compound & symmetry & theory & remark & formation energy [eV per atom] \\
\hline
ordered InCl0.5Br0.5 & P4/mmm, no. 123 & revPBE & doubtful: it includes the strain energy of another functional's geometry & -0.7 \\
Al2Ga2PAs3 & Pm, no. 6 & PET-OMAD-S (machine-learned potential) & - & -0.4 \\
AlB3N4 & Imm2, no. 44 & PET-OMAD-S (machine-learned potential) & doubtful: it includes the strain energy of another functional's geometry & -0.9 \\
InAl2Sb3 & Imm2, no. 44 & r2SCAN meta-GGA & - & -0.3 \\
Co2Ag2AlBi & P3m1, no. 156 & SevenNet-l3i5 (machine-learned potential) & - & 0.0 \\
Cs2HfMgBr6 & P-3m1, no. 164 & DFT (PBEsol) & - & -1.5 \\
PbLaTi2O6 & R32, no. 155 & DFT (PBEsol) & - & -2.9 \\
Ge2InGa3S8 & C222, no. 21 & DFT (PBEsol) & doubtful: it includes the strain energy of another functional's geometry & -0.4 \\